DFT results

antipolar Pbca phase of ZrO2 with Y substituted on 6.25% of the cation sites and 1.56% of the O sites vacant for charge compensation, on a (001) polar-phase template at -3% epitaxial strain, in its own energetically favored orientation, one Zr30Y2O63 quasirandom configuration
functional: r2SCAN+rVV10
average Bader charge of Y: 2.23 e
average Bader charge of Zr: 2.68 e
average Bader charge of O: -1.35 e

S at the Σ5 (310)[001] symmetric tilt grain boundary in fcc Rh, 1.09 solute atoms per nm²
functional: PBEsol
remark: the same calculation in r2SCAN missed its lab check
energy change on moving the solute from its most stable bulk Rh site to the most stable segregation site (negative if bound): -1.90 eV

gas-phase reaction VOCl3 + H2O → VOCl2(OH) + HCl
functional: ωB97M-V//PBE0-D3(BJ)
remark: not checked against measurements; the barrier from the reactants' complex may be much higher
enthalpy of activation, ΔH‡, at T = 298 K for a single step, with separated reactants as the zero of enthalpy: 58.9 kJ/mol
ΔG‡ (298 K, 1 bar), one step, relative to separated reactants: 101 kJ/mol
ΔG‡ (500 K, 1 bar), one step, relative to separated reactants: 130 kJ/mol
ΔG‡ (700 K, 1 bar), one step, relative to separated reactants: 158 kJ/mol

transition state of the gas-phase reaction MoO2Br2 + SiH(OSiH3)3 → MoO2(Si(OSiH3)3)Br + HBr, singlet path; second reactant: a molecular model of a hydride; surface modeled: silica
functional: ωB97X-D3(BJ)
remark: another of the model's groups binds in the highest saddle, which may lie too low
length of the Mo-Br bond being cleaved: 2.80 Å
Mayer bond order of the scissile molybdenum–bromine bond: 0.53
length of the H-Si bond being cleaved: 2.04 Å
Mayer bond order of the scissile hydrogen–silicon bond: 0.10
forming Mo–Si bond length: 2.65 Å
Mo–Si Mayer bond order (forming bond): 0.72

an isolated pair of neutral Si and Br atoms, lowest electronic state found, the interaction energy over the bare nuclei's repulsion
functional: scalar-relativistic r2SCAN
remark: not checked against measurements
Coulomb screening factor for atoms 0.5 Å apart: 0.0713
Coulomb screening factor for atoms 0.6 Å apart: 0.0485
Coulomb screening factor for atoms 0.7 Å apart: 0.0331
Coulomb screening factor for atoms 0.8 Å apart: 0.0236
Coulomb screening factor for atoms 0.9 Å apart: 0.0174
Coulomb screening factor for atoms 1 Å apart: 0.0130

displacement of one H2O from aqueous [In(H2O)6]³⁺ by H2P2O7²⁻ to form [In(H2P2O7)(H2O)5]⁺, ligand, in any protonation state: pyrophosphate
functional: PBE0-D3(BJ)/SMD//B3LYP-D4 with 12 explicit outer waters
remark: the same calculation in ωB97M-V/SMD missed its lab check; the method's mean absolute error on like measurements is 2.2 log units
log10 K_assoc at T = 25 °C: 5.6

a-Al2O3 with an OH site density of 7.2 sites/nm², reaction [C2H5O]* + Mo(PhEt)2 → [C2H5O]Mo(PhEt)* + PhEt (Mo(PhEt)2 = bis(ethylbenzene)molybdenum) at a full inhibitor layer of ethanol (bound by EtOH + OH* → C2H5O* + H2O; 5.4 per nm²), less one molecule per cell,, in-plane cell area 1.11 nm²
functional: optB88-vdW//r2SCAN+rVV10
remark: not checked against measurements; crowded by its periodic images; from a constrained structure, not a true saddle; one patch of a glass that a learned potential made; the slab has a lower form; the top may be a constrained point on the way into the layer
transition-state energy relative to the adsorbed state: 3.10 eV

bare Cu(111) surface, reaction Et2S → C2H5S* + C2H5* (Et2S = diethyl sulfide), in-plane cell area 0.88 nm²
functional: rev-vdW-DF2//r2SCAN+rVV10
remark: not checked against measurements
adsorbed-product state energy with respect to the isolated reactants (with annealing of the surface): -0.70 eV

gas-phase reaction ZrCp2(OiPr)2 → ZrCp2(OH)(OiPr) + propene
functional: transition-state theory on ωB97M-V//PBE0-D3(BJ)
remark: not checked against measurements
log10 k_uni (s⁻¹) in the high-pressure limit at 200 °C: -15.5
log10 k_uni (s⁻¹) in the high-pressure limit at 300 °C: -10.4
log10 k_uni (s⁻¹) in the high-pressure limit at 400 °C: -6.7

SiH2I adspecies on the Si-terminated (011) surface of PtSi (cell axes b < a < c)
functional: rev-vdW-DF2
net Bader charge of the adsorbate: 0.02 e
adsorption-induced work function change at a coverage of one adsorbate per 1.58 nm²: -0.24 eV
harmonic ν_max of the adsorbate: 2169 cm-1

a-HfO2 with an OH site density of 6.7 sites/nm², bis(ethylcyclopentadienyl)ruthenium adsorbed on a full inhibitor layer of trimethoxy(propyl)silane (bound by Si(nPr)(OMe)3 + H* → SiC5H13O2* + CH4O; 2.5 per nm²), at a gas pressure of 10 Pa, in a 1.19 nm² simulation cell
functional: transition-state theory on rev-vdW-DF2//r2SCAN+rVV10
remark: not checked against measurements; one patch of a glass that a learned potential made; with estimated vibrations
lg θ_eq for molecular adsorption at 250 °C, with no reactions considered: -9.1

Si3H8 adsorbed on Si-terminated C54-TiSi2(111) precovered with 8.8 Br per nm², 1.36 nm² cell
functional: r2SCAN+rVV10//rev-vdW-DF2
remark: the same calculation in rev-vdW-DF2 missed its lab check on clean surfaces; the surface itself rearranges; the layer rearranges into a lower form than its reference; it may split as it lands; the search may have missed a lower arrangement of the layer; may include a further rebuilding of the surface; the layer is metastable
adsorption energy ΔE_ads (exothermic negative): -0.33 eV

α-GaN, Ga_N center, charge state +4
functional: r²SCAN
remark: such values missed their lab check
initial-state N 1s core-level binding-energy shift relative to the perfect crystal, averaged over 2 atoms 2.6 Å from the defect center: 2.40 eV
initial-state N 1s core-level binding-energy shift relative to the perfect crystal, averaged over 2 atoms 2.9 Å from the defect center: 1.93 eV
initial-state N 1s core-level binding-energy shift relative to the perfect crystal, averaged over 3 atoms 3.7 Å from the defect center: 1.59 eV
initial-state N 1s core-level binding energy shift relative to the pristine crystal for an atom 3.9 Å from the defect center: 1.41 eV

CpTiCl3* + AlH3* → CpTiCl2* + AlH3Cl* on the Al-terminated γ-TiAl(110) surface
functional: rev-vdW-DF2
remark: this method puts whole depositions too far uphill; a bond is so stretched that an adsorbate may be little more than its pieces
reaction energy at infinite separation of the adsorbed species: -1.45 eV

Si substituting for Ti at the coincidence interface of C54 TiSi2(001) with Ta-terminated WC-type TaN(0001), 1.38 nm² per antisite atom, 7:19 coincidence of surface unit cells, 4.2° in-plane rotation, strain in TaN of -1.2% and -1.8%, a-axis shortest and c-axis longest
functional: RPBE
remark: not checked against measurements; an idealized interface, with no sites tried inside the TaN
E_seg at the most stable segregation site, relative to a substitutional site in bulk TiSi2 (negative if bound): -3.13 eV

Ti_Al in NiAl(110) (Al/Ni-terminated, site depth 2.1 Å)
functional: r2SCAN+rVV10 on rescaled rev-vdW-DF2 geometries
remark: the same calculation in rev-vdW-DF2 missed its lab check on pure metals
E_sub (Ti replacing Al, solid Ti and Al as references): 0.27 eV
E_segr from a like site at 4.2 Å depth to this site (negative if exothermic): -0.23 eV